P_S/V_S complex (vacancy on the opposite side of the layer) in free-standing monolayer 2H-WS2
functional: rev-vdW-DF2
ground-state charge for electron chemical potential at midgap: -1 e

In on Mo's site in free-standing monolayer 2H-MoS2
functional: dielectric-dependent range-separated hybrid r2SCAN
ground-state charge for electron chemical potential at midgap: 0.00 e
most positive stable charge state: 1 e
lowest thermodynamically stable charge state: -2 e

an adatom of Ti on free-standing monolayer h-BN
functional: dielectric-dependent range-separated hybrid r2SCAN
ground-state charge for electron chemical potential at midgap: 0.00 e
most positive stable charge state: 1 e
lowest thermodynamically stable charge state: -1 e